First-principles data

cubic CdTe (at 1 GPa) was studied in PBEsol, where its Poisson's ratio (Hill average) equals 0.366, its longitudinal speed of sound in a polycrystal equals 3.284 km/s, its transverse speed of sound in a polycrystal equals 1.509 km/s and its elastic Debye temperature equals 157.1 K. As measured, CdTe (F-43m) at ambient pressure has a Poisson's ratio of 0.4, a longitudinal speed of sound of 3.08 km/s and a Debye temperature of 160.8 K (from elastic constants, limit T to 0 K). As measured, CdTe (zincblende, F-43m) at ambient pressure has a transverse speed of sound of 1.7 km/s (300 K).
Within r2SCAN, the Ba-Y-Ag compound BaY$_{2}$Ag$_{3}$ [P4/mmm] is found to have a volume of 26.6 Å³/atom.
Within PET-MAD-S 1.6 (machine-learned potential), Zn$_{4}$SSe$_{3}$ [Pmmm] is found to have a formation energy of -0.58 eV/atom.
K$_{2}$AgSbO$_{4}$ [I-4] (ε$_{biax}$ = +1% in the (001) plane) was studied in r2SCAN+SOC, where its calculated band gap equals 1.23 eV.
Within PBEsol, InGa$_{4}$N$_{2}$As$_{3}$ [R3m] is found to have an elastic Debye temperature of 327.5 K.
Rb2K3NaF6 [C2] was studied in HSE06 (remark: doubtful), where its hole mass (harmonic mean over directions) equals 5.465 m_e.
Within vdW-DF, the Ca-Mg-Au compound CaMgAu$_{2}$ [P4/mmm] (remark: without LO-TO splitting) is found to have a highest zone-center phonon of 222 cm-1.
Within HSE06, the Ti-Zr compound TiZr$_{3}$ [P4/mmm] (constrained to the TiTa$_{3}$ lattice) is found to have a calculated band gap of 0.00 eV. In the lab, unstrained Ti0.25Zr0.75 (alloy, α (hcp), P63/mmc) shows a band gap of 0 eV (a metal, no gap).